Calculated properties

Within DD-RSH-CAM, cadmium substituting for aluminum in B3 AlSb (remark: a further charge may be stable; this method missed its lab check) is found to have a highest stable charge state of 0.00 e and a lowest stable charge state of -1 e.